First-principles data

A15 V3Al was studied in PBEsol+DMFT, where its largest lasting moment of a d shell in the paramagnet equals 0.444 μB, its largest instantaneous moment of a d shell equals 1.931 μB and its mass enhancement of the quasiparticles equals 1.396.
Within PBEsol+DMFT, Nb6IrSn in Pm-3, cubic is found to have a largest lasting moment of a d shell in the paramagnet of 0.112 μB, a largest instantaneous moment of a d shell of 1.738 μB and a mass enhancement of the quasiparticles of 1.102.
V2Al in Fmmm, orthorhombic was studied in PBEsol+DMFT, where its largest lasting moment of a d shell in the paramagnet equals 0.283 μB, its largest instantaneous moment of a d shell equals 1.905 μB and its mass enhancement of the quasiparticles equals 1.324.
Within PBEsol+DMFT, MoPtAl2 in P4/mmm, tetragonal (-3% (001) biaxial strain) is found to have a largest lasting moment of a d shell in the paramagnet of 0.444 μB, a largest instantaneous moment of a d shell of 1.772 μB and a mass enhancement of the quasiparticles of 1.360.
PdFeOTe in P4/nmm (at 1.5 GPa) was studied in PBEsol+DMFT, where its largest lasting moment of a d shell in the paramagnet equals 3.051 μB and its largest instantaneous moment of a d shell equals 3.204 μB.
Within PBEsol+DMFT, KPd2P2 in I4/mmm, tetragonal is found to have a largest lasting moment of a d shell in the paramagnet of 0.031 μB, a largest instantaneous moment of a d shell of 0.828 μB and a mass enhancement of the quasiparticles of 1.022.
NiBi2 in C2/m, monoclinic was studied in PBEsol+DMFT, where its largest lasting moment of a d shell in the paramagnet equals 0.041 μB, its largest instantaneous moment of a d shell equals 0.960 μB and its mass enhancement of the quasiparticles equals 1.150.
Within PBEsol+DMFT, NiPbO3 in R-3, rhombohedral is found to have a largest lasting moment of a d shell in the paramagnet of 0.040 μB and a largest instantaneous moment of a d shell of 1.184 μB.
RhAg2Zn4 in I4/mmm was studied in PBEsol+DMFT, where its largest lasting moment of a d shell in the paramagnet equals 0.049 μB, its largest instantaneous moment of a d shell equals 1.046 μB and its mass enhancement of the quasiparticles equals 1.035.
Within PBEsol+DMFT, L12 titanium trialuminide in Pm-3m, cubic (strained +1.5% in shear between [110] and [001]) is found to have a largest lasting moment of a d shell in the paramagnet of 0.159 μB, a largest instantaneous moment of a d shell of 1.655 μB and a mass enhancement of the quasiparticles of 1.129.
K2PdO2 in Immm, orthorhombic was studied in PBEsol+DMFT, where its largest lasting moment of a d shell in the paramagnet equals 0.000 μB and its largest instantaneous moment of a d shell equals 0.831 μB.
Within PBEsol+DMFT, TiC (titanium(IV) carbide) in Immm, orthorhombic (using the TiB cell parameters) is found to have a largest lasting moment of a d shell in the paramagnet of 0.055 μB, a largest instantaneous moment of a d shell of 1.480 μB and a mass enhancement of the quasiparticles of 1.042.
CrRh4 in I4/m was studied in PBEsol+DMFT, where its largest lasting moment of a d shell in the paramagnet equals 1.836 μB, its largest instantaneous moment of a d shell equals 2.758 μB and its mass enhancement of the quasiparticles equals 2.119.
Within PBEsol+DMFT, CrAu2Pd in P4/mmm, tetragonal is found to have a largest lasting moment of a d shell in the paramagnet of 4.374 μB and a largest instantaneous moment of a d shell of 4.453 μB.
Within PBEsol+DMFT, Cs2PbMnBr6 in P-3m1 is found to have a largest lasting moment of a d shell in the paramagnet of 4.874 μB and a largest instantaneous moment of a d shell of 4.887 μB.
Within PBEsol+DMFT, Ta2TiNb3 in R-3m, rhombohedral is found to have a largest lasting moment of a d shell in the paramagnet of 0.143 μB, a largest instantaneous moment of a d shell of 1.732 μB and a mass enhancement of the quasiparticles of 1.069.